formula, space group, theory, remark, ΔEf [eV/atom], expt.
monoclinic Mn₂GeBr₆, "C2/m, monoclinic", DFT (r2SCAN), doubtful: it includes the strain energy of another functional's geometry, -1.14, -
tetragonal Ni₄Al, "I4/m, tetragonal", MS-PBEl, -, -0.31, -
hexagonal Hf₃PdCoAuAl₃, "P6̄, hexagonal", DFT (PBEsol), -, -0.65, -
cubic TiPdNiGa, "F4̄3m, cubic", hybrid DFT (HSE06), doubtful: it includes the strain energy of another functional's geometry, -0.65, -
orthorhombic Pt₂Ni₃CoAl₆, "Amm2, orthorhombic", DFT (PBEsol), -, -0.73, -
monoclinic Ba₂Cu₂Cr₂TeS₅, "Pm, monoclinic", WC, doubtful: it includes the strain energy of another functional's geometry, -1.06, -
rhombohedral Al₅As₄Sb, "R3̄m, rhombohedral", MS-B86bl, doubtful: it includes the strain energy of another functional's geometry, -0.19, -
tetragonal AgCuHgZrS₄, "I4̄, tetragonal", DFT (r2SCAN), -, -0.74, -
MgV2O4, Cmcm, DFT (PBEsol), not the ground state, -2.40, -
Ba2Au4CuGe3, P-4m2, DFT (LDA), doubtful: it includes the strain energy of another functional's geometry, -0.49, -
cubic Rh₇Cd, "Fm3̄m, cubic", DFT (PBEsol), -, 0.05, -
orthorhombic BaSrCuP₂, "Cmc2₁, orthorhombic", DFT (PBEsol), -, -0.79, -
monoclinic Pb₂HgSn₃S₆, "C2/m, monoclinic", DFT (PBEsol), -, -0.42, -
trigonal VCrP, "P3̄1m, trigonal", DFT (r2SCAN), -, -0.18, -
tetragonal Cd₄ZnSe₅, "I4̄, tetragonal", hybrid DFT (HSE06), -, -0.77, -
trigonal RuCo₆Ag₃, "P3m1, trigonal", MACE-MPA-0 (machine-learned potential), -, 0.26, -
Fe2GaC, P63/mmc, SevenNet-0 (machine-learned potential), not the ground state, -0.13, -
orthorhombic CaTiO₃, -, MACE-MPA-0 (machine-learned potential), -, -3.30, formation enthalpy = -1660.6 kJ/mol (298 K)
tetragonal AuIn₂AsS₂, "I4̄m2, tetragonal", PET-MAD-S 1.6+D3(BJ) (machine-learned potential), -, -0.38, -
tetragonal YCd₂Al₂, "I4/mmm, tetragonal", DFT (PBEsol), -, -0.22, -
tetragonal BaAl₂SnO₆, "P4/mmm, tetragonal", DFT (LDA), doubtful: it includes the strain energy of another functional's geometry, -2.59, -
hexagonal SrCl₂, "P6₃/mmc, hexagonal", vdW-DF3-opt2, -, -2.61, "SrCl2 (Fm-3m): formation enthalpy = -828 kJ/mol (standard enthalpy, from Born-Haber cycle data)"
trigonal NaBaVF₆, "P312, trigonal", DFT (PBEsol), -, -3.16, -
monoclinic W₄S₆TeSe, "Pm, monoclinic", DFT (LDA), doubtful: it includes the strain energy of another functional's geometry, -0.83, -